First-principles data

a Ge dangling bond (backed by two Si and one Ge) near the interface of SiO2 on relaxed Si0.25Ge0.75(001), 0.9 Å into the Si0.25Ge0.75 from interface 1, total charge 0, reaction: Ge-H + H2O → Ge-OH + H2 by DFT (r2SCAN) (remark: one path at one site in one model; an end point may not be fully relaxed; the reactants have a lower arrangement; not checked against measurements) => E_rel of the initial state (ref. charge-neutral passivated site alone and free H2O) -0.19 eV
Si3≡Si• dangling bond near the HfO2/Si(001) interface, 0.6 Å into the Si from interface 1, the upper (001) face of Si against HfO2, total charge 0, reaction: Si-H + H2O → Si-OH + H2 by DFT (r2SCAN) (remark: one path at one site in one model; not checked against measurements) => E_rel of the initial state (ref. charge-neutral passivated site alone and free H2O) -0.18 eV, energy at the top of the reaction barrier, taking the isolated uncharged passivated site plus H2O in vacuum as zero 1.57 eV, product-state energy referenced to the isolated neutral passivated defect and gaseous H2O -0.02 eV